With HSE06 (relaxed in HSE06), we obtain for H interstitial in amorphous Ga-Zn-O (Ga:Zn = 1:5) (remark: a learned potential made the glass; not checked against measurements; the RPA puts such levels lower in energy) a between-sample standard deviation of the +1/-1 thermodynamic transition level, with each charge state at its energetically most favorable site and the -1 state restricted to the hydride of 0.14 eV.